Computed values

Crystal, Symmetry, System, Functional, Remark, Result
ZrTaC2, Pmm2, +1% biaxial strain in the (010) plane, PBEsol, -, density of states within about 0.2 eV of the Fermi level 0.696 states/eV per atom; mean Fermi velocity 3.094 10⁵ m/s
rock-salt LuS, Fm-3m, -, WC, -, density of states within about 0.2 eV of the Fermi level 0.428 states/eV per atom; mean Fermi velocity 9.102 10⁵ m/s
ordered In₀.₅Al₀.₅Bi, R3̄m, -, r2SCAN+D4, -, density of states within about 0.2 eV of the Fermi level 0.584 states/eV per atom; mean Fermi velocity 8.337 10⁵ m/s
D023 HfAl₃, I4/mmm, -, r2SCAN, -, density of states within about 0.2 eV of the Fermi level 0.270 states/eV per atom
Nd₂AlGaO₆, R3̄, +1.5% biaxial strain in the (0001) plane, PW91, -, density of states within about 0.2 eV of the Fermi level 3.123 states/eV per atom; spin polarisation near the Fermi level 100 %; largest spin moment on one atom 3.004 μB
TaMoB₄, Pmmm, -, PBE, -, density of states within about 0.2 eV of the Fermi level 0.386 states/eV per atom
SnWS2Se2, Cm, -, r2SCAN, doubtful, density of states within about 0.2 eV of the Fermi level 0.228 states/eV per atom
TiNbGe2Si2, F222, "+2% uniaxial strain along [010], other dimensions held", PBE, -, "density of states within about 0.2 eV of the Fermi level 0.314 states/eV per atom; energy relative to the unstrained cell 4.958 meV/atom; uniaxial stress, positive in tension 4.826 GPa"
hcp Sn, -, -, r2SCAN, -, density of states within about 0.2 eV of the Fermi level 0.495 states/eV per atom; energy relative to the β-tin structure 120.8 meV/atom
SiC, P6₃/mmc, -, r2SCAN, -, density of states within about 0.2 eV of the Fermi level 0.093 states/eV per atom
TiRh, P4/nmm, -, LDA, -, density of states within about 0.2 eV of the Fermi level 0.999 states/eV per atom; mean Fermi velocity 2.617 10⁵ m/s
CrW₃N₄, R3̄m, -, PW91, -, density of states within about 0.2 eV of the Fermi level 0.435 states/eV per atom; spin polarisation near the Fermi level 14.40 %; largest spin moment on one atom 2.548 μB
Sc₄CuAgAl₂, P4/mmm, +1% biaxial strain in the (001) plane, LDA, -, "density of states within about 0.2 eV of the Fermi level 0.873 states/eV per atom; energy relative to the unstrained cell 0.966 meV/atom; mean in-plane stress, positive in tension 0.824 GPa"
TaNb₂C₃, Immm, -, PBEsol, -, density of states within about 0.2 eV of the Fermi level 0.338 states/eV per atom
bcc In, -, -, PBEsol, -, density of states within about 0.2 eV of the Fermi level 0.452 states/eV per atom; mean Fermi velocity 15.25 10⁵ m/s; elastic constant C11 42.57 GPa; elastic constant C12 44.58 GPa; elastic constant C44 11.31 GPa
Si5C3, Pm, at 6 GPa, vdW-DF2, -, density of states within about 0.2 eV of the Fermi level 0.234 states/eV per atom
NbCr2TiP4, Pm, at 6 GPa, PBE, -, density of states within about 0.2 eV of the Fermi level 0.519 states/eV per atom; spin polarisation near the Fermi level 8.96 %; largest spin moment on one atom 2.462 μB
ZrWN₂, P6̄m2, at 4 GPa, LDA+SOC, -, density of states within about 0.2 eV of the Fermi level 0.213 states/eV per atom; mean Fermi velocity 2.804 10⁵ m/s
RuIr, R3̄m, +3.6% shear strain between [0001] and [1-100], WC, -, density of states within about 0.2 eV of the Fermi level 0.914 states/eV per atom; mean Fermi velocity 6.934 10⁵ m/s; energy relative to the unstrained cell 12.34 meV/atom; shear stress 7.792 GPa
Ta₂S₅, I4/mmm, -, r2SCAN, -, density of states within about 0.2 eV of the Fermi level 0.412 states/eV per atom
MoIr, P3̄m1, -, PBE, -, density of states within about 0.2 eV of the Fermi level 0.982 states/eV per atom
ordered Zr₀.₅Ti₀.₅N, P4/mmm, -, PBE, -, density of states within about 0.2 eV of the Fermi level 0.428 states/eV per atom; mean Fermi velocity 7.138 10⁵ m/s
Ti3Nb3C4, P3m1, on the lattice of Ti3V3C4, LDA, -, density of states within about 0.2 eV of the Fermi level 0.464 states/eV per atom
PdNiGe2, Pmn21, +2% uniaxial strain along [010], PBE, -, density of states within about 0.2 eV of the Fermi level 0.289 states/eV per atom